DFT results

When VZrHfGeO₈ in I4̄ is calculated with PBEsol, the mean density of states in a window of roughly ±0.4 eV centred on EF is 0.193 states/eV per atom, the electron spin polarization in an energy window around EF is 96.05 % and the largest atomic spin magnetic moment is 0.914 μ_B.
When Ga₂ScY₃N₆ in Pmmm (at the lattice parameters of Y₃ScIn₂N₆) is calculated with r2SCAN, the mean density of states in a window of roughly ±0.4 eV centred on EF is 0.079 states/eV per atom.
We ran PBEsol on Ni₅Pd₂PtSi₈ in Pm (-1.5% equibiaxial strain in (100)) and found that its mean density of states in a window of roughly ±0.4 eV centred on EF is 0.270 states/eV per atom, its strain energy per atom is 5.381 meV atom⁻¹ and its avg. in-plane stress (+ = tension) is -4.482 GPa.
When Fe3CoNi8 in P2/m (+3% biaxial strain in the (010) plane) is calculated with PBE, the mean density of states in a window of roughly ±0.4 eV centred on EF is 0.813 states/eV per atom, the electron spin polarization in an energy window around EF is -53.79 % and the largest atomic spin magnetic moment is 2.818 μ_B.
When Al₂Mo₃Ti₃C₄ in P3̄m1 (at p = 8 GPa) is calculated with PBEsol (remark: doubtful: the average over energy may be far from the value at the Fermi level itself, and can even change the other way), the mean density of states in a window of roughly ±0.4 eV centred on EF is 0.425 states/eV per atom.
We ran r2SCAN on xifengite (Fe₅Si₃) (-1.2% equibiaxial strain in (0001)) and found that its mean density of states in a window of roughly ±0.4 eV centred on EF is 0.631 states/eV per atom, its electron spin polarization in an energy window around EF is -53.59 % and its largest atomic spin magnetic moment is 2.130 μ_B. When unstrained Fe5Si3 (Mn5Si3 type, P63/mcm) is measured, the ordered moment is 1.05 μB (for Fe, one of two inequivalent Fe sites).
When GeSi₃C₃Sn in P3m1 is calculated with WC, the mean density of states in a window of roughly ±0.4 eV centred on EF is 0.153 states/eV per atom.
We ran LDA on HfSiCSn in P3m1 and found that its mean density of states in a window of roughly ±0.4 eV centred on EF is 0.450 states/eV per atom.